Calculated properties

In$_4$Ga$_4$P$_7$As (Cm), Pb at the In position (PbIn) (site 1 of 4), 1 out of 12 by MGGAC => theoretical largest energy gap near the Fermi level 1.500 eV, theoretical highest occupied to lowest unoccupied eigenvalue gap 0.000 eV